Compound & Space group & System & Method & Remark & Result & experiment \\
\hline
Ba4As2ClI & P2/m, No. 10 & - & HSE06 & - & calculated widest band gap in the vicinity of the Fermi level 1.742 eV; calculated energy of the lowest unoccupied state relative to the highest occupied state 1.742 eV & - \\
Zn2MgS2Se & Cm, No. 8 & Ag_Mg center, 1 out of 6 & r²SCAN & doubtful: the moment doesn't fit the electron count, so bands are partly filled on this k-mesh & calculated widest band gap in the vicinity of the Fermi level 2.380 eV; calculated energy of the lowest unoccupied state relative to the highest occupied state 0.000 eV & - \\
Cs2AsBr5 & I4mm, No. 107 & Vac_Br^0 center (site 2 of 2), 32-atom host supercell & LDA & doubtful & calculated widest band gap in the vicinity of the Fermi level 0.877 eV & - \\
2H-AlCuO2 & - & Na_Cu center, 25% Na substitution & PBEsol+U & - & calculated widest band gap in the vicinity of the Fermi level 2.549 eV; calculated energy of the lowest unoccupied state relative to the highest occupied state 2.549 eV & - \\
ZnCs2P2Se6 & P-1, No. 2 & - & DD-RSH-CAM & - & calculated widest band gap in the vicinity of the Fermi level 3.565 eV; calculated energy of the lowest unoccupied state relative to the highest occupied state 3.565 eV & - \\
Sn3GeSe4 & Pmn21, No. 31 & P_Se center (site 2 of 3), 1 out of 16 & HSE06 & - & calculated widest band gap in the vicinity of the Fermi level 0.341 eV; calculated energy of the lowest unoccupied state relative to the highest occupied state 0.000 eV & - \\
VCu3S3Se & R3m, No. 160 & Br_S center, 1 out of 12 & HSE06 & - & calculated widest band gap in the vicinity of the Fermi level 1.625 eV; calculated energy of the lowest unoccupied state relative to the highest occupied state 1.625 eV; net spin magnetic moment per cell 1 μ_B; largest atomic spin magnetic moment 1.035 μ_B & - \\
Al7P4As3 & Cm, No. 8 & As_Al^0 center (site 2 of 7), 42-atom host supercell & r²SCAN & - & calculated widest band gap in the vicinity of the Fermi level 0.789 eV; calculated energy of the lowest unoccupied state relative to the highest occupied state 0.590 eV & - \\
HgCd4SeTe4 & Cm, No. 8 & Zn_Cd center (site 4 of 4), 1 out of 12 & PBE0-1/3 & - & calculated widest band gap in the vicinity of the Fermi level 1.956 eV; calculated energy of the lowest unoccupied state relative to the highest occupied state 1.956 eV & - \\
Al7NAs6 & R3, No. 146 & - & LDA & - & calculated widest band gap in the vicinity of the Fermi level 1.204 eV; calculated energy of the lowest unoccupied state relative to the highest occupied state 1.204 eV & - \\
Al2In5P7 & P1, No. 1 & Ge_In center (site 2 of 5), 1 out of 10 & r²SCAN & - & calculated widest band gap in the vicinity of the Fermi level 1.346 eV; calculated energy of the lowest unoccupied state relative to the highest occupied state 0.000 eV & - \\
Al2O3 & Pm, No. 6 & Cl_O center (site 8 of 9), 1 out of 18 & GW (G0W0@r²SCAN) & - & calculated widest band gap in the vicinity of the Fermi level 3.590 eV; calculated energy of the lowest unoccupied state relative to the highest occupied state 2.621 eV & undoped Al2O3 (phase not stated): band gap = 8.7 eV (approximate value) \\